1. monoclinic MgB2O4 (space group No. 7): the learned potential PET-MAD relative energy ΔE of the lowest-energy competitor found (crystal = 0, both optimised only with a machine-learning force field) -11 meV atom⁻¹
2. Cs2OsO5 (space group P63/mmc): the learned potential PET-MAD relative energy ΔE of the lowest-energy competitor found (crystal = 0, both optimised only with a machine-learning force field) -25 meV atom⁻¹
3. rhombohedral Li3GaH6 (space group No. 148): the learned potential PET-MAD relative energy ΔE of the lowest-energy competitor found (crystal = 0, both optimised only with a machine-learning force field) -35 meV atom⁻¹
4. triclinic RbK3SnO3 (space group No. 1): the learned potential PET-MAD relative energy ΔE of the lowest-energy competitor found (crystal = 0, both optimised only with a machine-learning force field) -39 meV atom⁻¹